DFT results

Within r²SCAN+rVV10, tetragonal Pb2ZrTiO6 (I4/m) is found to have a hole effective mass (harmonic mean over directions) of 0.663 mₑ. Li2NbBiO6 (R3) was studied in DFT-LDA (remark: doubtful), where its hole effective mass (harmonic mean over directions) equals 2.130 mₑ. Within r2SCAN meta-GGA, orthorhombic YInAlN3 (Imm2) is found to have a hole effective mass (harmonic mean over directions) of 0.510 mₑ. Y2GeSiO7 (Cm) (+1.5% biaxial strain in the (010) plane) was studied in DFT (PBE) (remark: doubtful), where its hole effective mass (harmonic mean over directions) equals 2.598 mₑ. tetragonal PbZnTe2 (P-4m2) was studied in r2SCAN meta-GGA, where its hole effective mass (harmonic mean over directions) equals 0.406 mₑ. cubic Gd3YNi4Sb4 (P-43m) (at 12 GPa) was studied in DFT (PBEsol), where its hole effective mass (harmonic mean over directions) equals 0.285 mₑ and its largest atomic spin magnetic moment equals 6.887 Bohr magnetons. orthorhombic GeSi11 (Pmm2) (+2% uniaxial strain along [010]) was studied in DFT (PBEsol) (remark: doubtful: the gap is so narrow that the bands may be inverted), where its hole effective mass (harmonic mean over directions) equals 0.211 mₑ. Within DFT (PBE), hexagonal Ca5ZnO6 (P-6m2) (+1.5% biaxial strain in the (0001) plane) is found to have a hole effective mass (harmonic mean over directions) of 3.477 mₑ, an E_strain of 3.043 meV per atom and an average in-plane normal stress (+ tensile, − compressive) of 2.174 GPa.